At the r2SCAN+SOC level, Pt<sub>6</sub>Al<sub>8</sub>Si [R-3] shows a formation energy of -0.99 eV atom⁻¹.

At the r2SCAN+SOC level, the (110) surface plane of Y<sub>2</sub>ZnIn [P4/mmm] (7.6 Å thin film) shows an electronic density of states near the Fermi level (within about 0.2 eV) of 0.786 states/eV per atom.

At the r²SCAN level, a neutral B vacancy in PuB2C [R-3m] (24-atom cell, from the pure elements) (remark: doubtful: it includes the strain energy of another functional's geometry) shows a defect formation enthalpy ΔH<sub>f</sub> of 3.21 eV.

At the r²SCAN level, Cs2GeF2Br4 [I4/mmm] shows a mean atomic volume of 32.6 Å^3/atom.

According to HSE, the (010) surface plane of CaRhZn [Pnma] (4.4 Å thin film) has a calculated band gap of 0.00 eV.

At the r2SCAN+rVV10 level, CoCu<sub>4</sub>Al<sub>5</sub> [C2/m] (remark: doubtful: it includes the strain energy of another functional's geometry) shows a formation energy of -0.25 eV atom⁻¹.

At the HSE level, CsRbH<sub>2</sub>BrCl<sub>3</sub> [C2] shows a formation energy of -1.29 eV atom⁻¹.

According to PET-OMat-S (machine-learned potential), Hg substituting for Al (site 2 of 6) in AgCu3Al6 [P3m1] (1 in 18) has a substitution energy E<sub>sub</sub> of 0.33 eV.

According to HSE, the (11-20) surface of RuCo2Ni [R3m] (7.6 Å film) has a calculated band gap of 0.00 eV.

At the HSE level, the (010) surface plane of ZrMnP [Pnma] (3.6 Å thin film) (remark: doubtful: the result may owe much to the strain of another method's geometry) shows a net spin moment of 0.68 μ_B/atom.

At the vdW-DF-cx level, Fe<sub>2</sub>CoPd<sub>3</sub> [P4/mmm] shows a net spin moment of 1.48 μ_B/atom.

At the PET-MAD-S 1.6 (machine-learned potential) level, In3AsS2 [Immm] shows a G<sub>Hill</sub> of 30.38 GPa, an E<sub>VRH</sub> of 77.04 GPa, a Poisson's ratio (Hill) of 0.268, an isotropic aggregate V<sub>P</sub> of 4.024 km/s, a S-wave velocity of the polycrystalline material of 2.265 km/s and an elastic-constant Debye temperature T<sub>D</sub> of 265.4 K.

According to rVV10, a sheet of NiO2 [P63mc] (1 layer) has an electron affinity χ of 7.03 eV.

At the r²SCAN level, lead incorporated on the tin sublattice (PbSn) (next to 6 Sn) in Ba<sub>3</sub>Sn<sub>8</sub>Bi [P3m1] (4.17% Pb doping) shows an electronic density of states near the Fermi level (within about 0.4 eV) of 0.417 states/eV per atom.

At the rVV10 level, a sheet of ThBrCl [P21/m] (1 layer) shows an electronic density of states near the Fermi level (within about 0.2 eV) of 0.498 states/eV per atom.

According to r²SCAN, Sb substituting for Se (site 2 of 3) in TaWSSe3 [P-3m1] (1 in 18) (remark: doubtful: it includes the strain energy of another functional's geometry) has a substitution energy E<sub>sub</sub> of 2.26 eV.

At the r²SCAN level, Ni<sub>2</sub>V<sub>2</sub>O<sub>7</sub> [C2/m] shows a max. atomic spin moment m<sub>s</sub> of 1.661 μ_B.

According to r²SCAN, Al substituting for B (site 5 of 5) in SrCaH2B5O10Cl [P1] (1 in 10) has a cell parameter a of 6.534 angstrom, a b of 6.443 angstrom, a lattice parameter c of 6.777 angstrom, a mean distance between the dopant and its 4 nearest neighbours of 1.720 angstrom and a per-atom volume change ΔV/V<sub>0</sub> of 3.400 %.

At the LDA level, the (11-20) surface of BaAgZn2 [R3m] (9.0 Å film) shows a WF of 3.24 eV.

At the GGA-PBEsol level, SrFe<sub>2</sub>PAs [I4mm] shows an electronic density of states near the Fermi level (within about 0.4 eV) of 0.652 states/eV per atom.

According to MACE-MPA-0 (machine-learned potential), Zr4Fe2Pt2SbAs3 [C2] has an incompressibility of 151 GPa.

According to optPBE-vdW, the neutral nitrogen self-interstitial (N<sub>i</sub>) in Hf<sub>4</sub>BN<sub>3</sub> [Pm-3m] (relative to the pure elements, supercell of 32 atoms) has a defect formation enthalpy ΔH<sub>f</sub> of 1.62 eV.

At the HSEsol level, nickel incorporated on the cobalt sublattice (NiCo) in UCoGa<sub>5</sub> [P4/mmm] (site fraction 1/4) shows an electronic density of states near the Fermi level (within about 0.4 eV) of 0.438 states/eV per atom.

According to r²SCAN, rock-salt SrS [Fm-3m] has a formation energy of -2.47 eV atom⁻¹. In experiments on SrS (Fm-3m), the formation enthalpy is -472.4 kJ/mol (298 K).